According to optB88-vdW//r2SCAN+rVV10, the reaction aniline → NHPh* + H* (by N-H scission, opening one of the surface's Si-Si bonds) on Si(100)-(2×1), with one H on each dimer atom (1.18 nm² cell) (remark: r2SCAN+rVV10 missed its lab check on barriers; the saddle covers only part of the step) has an energy barrier with respect to the adsorbed state of 1.04 eV and an ETS relative to the separated reactants of 0.54 eV.
According to rev-vdW-DF2//r2SCAN+rVV10, the etch step (*O)2GeF2 + HF(g) → (*O)GeF3 + *OH (HF breaking the Ge-O back bond; once the site has reacted with 1 HF; Ge in place of the reacting Si atom) on (101)-oriented α-cristobalite SiO₂ with 4.9 single surface silanol groups per square nanometer (1.63 nm² cell) (remark: r2SCAN+rVV10 missed its lab check on barriers) has a reaction barrier measured from the adsorbed initial state of 0.85 eV, a TS energy relative to isolated reactants of 0.22 eV and a ΔE‡_rev of 0.50 eV.